Computed values

Calculations on the 193Ir Mössbauer parameters of tetragonal SrIr₂Ga₂ (space group No. 129) with r²SCAN yield a mean isomer shift δ with respect to metallic iridium of 0.46 mm/s.

Calculations on monoclinic Hg₃(SO₄)₂(OH)₂·H₂O (space group No. 15) with r2SCAN+rVV10 yield an E_f of -1.1 eV/atom.

With r²SCAN, we obtain for ScCoSi3 (space group I4mm) an average volume of scandium atoms by Bader partitioning of 11.1 Å³, an average volume of cobalt atoms by Bader partitioning of 16.0 Å³ and an average volume of silicon atoms by Bader partitioning of 15.1 Å³.

With r²SCAN, we obtain for orthorhombic AuGe₂SiP₄ (space group No. 42) an average volume of gold atoms by Bader partitioning of 24.2 Å³, an average volume of germanium atoms by Bader partitioning of 17.3 Å³, an average volume of silicon atoms by Bader partitioning of 9.3 Å³ and an average volume of phosphorus atoms by Bader partitioning of 23.2 Å³.

With r²SCAN, we obtain for orthorhombic ThH₂Po (space group No. 59) a polonium 6p occupation number per atom of 4.3 and an occupied Po 6p band center relative to the valence band maximum of -2.27 eV.

Calculations on orthorhombic FrAuGa (space group No. 64) with r²SCAN yield a −ε1/ε2 at 633 nm of 0.09, an opaque-surface solar absorptance α_sol of 54 %, a daylight transmittance of a 10 nm film of 46 %, a spectral width of the hyperbolic regime of 0.00 eV and a mean imaginary dielectric constant ε₂ due to interband transitions at wavelengths of 800 to 2500 nm of 26.

With r²SCAN, we obtain for trigonal Sc₄CSb₂N (space group No. 164) an abs. cross section per particle volume (small sphere in water, 400–700 nm) of 21 μm²/μm³ and an abs. cross section per particle volume (small sphere in water, 700–1350 nm) of 3.7 μm²/μm³.

With r²SCAN, we obtain for monoclinic Mo₂Ni₃Pt₄ (space group No. 12) a C11 of 413 GPa, a C12 of 224 GPa, a C13 of 173 GPa, a C22 of 374 GPa, a C23 of 226 GPa and a C33 of 417 GPa.

Calculations on the 99Ru Mössbauer parameters of orthorhombic Ru₂CuAl₃ (space group No. 65) with r²SCAN yield a Ru isomer shift δ (vs. Ru metal) of -0.45 mm/s, a signed quadrupole coupling constant (QCC) of Ru of 0.08 mm/s, a ruthenium electric field gradient (Vzz) of 1.07 ×10²¹ V/m² and a ηQ(Ru) of 0.57.

With r2SCAN+U, we obtain for Ba3Cr2ZrO9 (space group C2) an electron effective mass of 18.00 m₀.

Calculations on SrIn2I8 (space group C2/m) with r2SCAN+rVV10 yield an average volume of strontium atoms by Bader partitioning of 20.6 Å³, an average volume of indium atoms by Bader partitioning of 21.6 Å³ and an average volume of iodine atoms by Bader partitioning of 53.3 Å³.

Calculations on hexagonal Sc₃Sn (space group No. 194) with r²SCAN yield a plasma frequency of 2.61 eV, a root mean square (RMS) electron velocity on the Fermi surface of 3.56 ×10⁵ m/s, a resistivity–mean free path product (ρλ) of 27.4 ×10⁻¹⁶ Ω m², a lowest Drude plasma frequency of 2.46 eV, a maximum Drude plasma frequency of 2.68 eV and a ρλ product along the best axis of 26.6 ×10⁻¹⁶ Ω m².